Computed values

## amorphous mixed oxide of indium, gallium and zinc in the atomic proportions 3:1:2, 12 Ga atoms, non-defective cell, melt-quench realization 7
r²SCAN results
remark: not checked against measurements; a learned potential made the glass
standard deviation over atoms of the initial-state Ga 1s shift: 0.13 eV
lowest initial-state Ga 1s binding-energy shift (relative to their mean): -0.20 eV
highest initial-state Ga 1s binding-energy shift (relative to their mean): 0.31 eV

## amorphous InGaZnO$_{4}$ with a low mass density of 5.53 g cm⁻³, 24 Ga atoms, non-defective cell, melt-quench realization 7
r²SCAN results
remark: not checked against measurements; a learned potential made the glass
standard deviation over atoms of the initial-state Ga 1s shift: 0.23 eV
lowest initial-state Ga 1s binding-energy shift (relative to their mean): -0.51 eV
highest initial-state Ga 1s binding-energy shift (relative to their mean): 0.53 eV

## glassy Ga$_{2}$O$_{3}$, 72 Ga atoms, non-defective cell, melt-quench realization 3
r²SCAN results
remark: not checked against measurements; a learned potential made the glass
standard deviation over atoms of the initial-state Ga 1s shift: 0.24 eV
lowest initial-state Ga 1s binding-energy shift (relative to their mean): -0.54 eV
highest initial-state Ga 1s binding-energy shift (relative to their mean): 0.66 eV

## amorphous indium gallium oxide with an atomic In:Ga ratio of 1:5, 60 Ga atoms, non-defective cell, melt-quench realization 2
r²SCAN results
remark: not checked against measurements; a learned potential made the glass
standard deviation over atoms of the initial-state Ga 1s shift: 0.20 eV
lowest initial-state Ga 1s binding-energy shift (relative to their mean): -0.41 eV
highest initial-state Ga 1s binding-energy shift (relative to their mean): 0.42 eV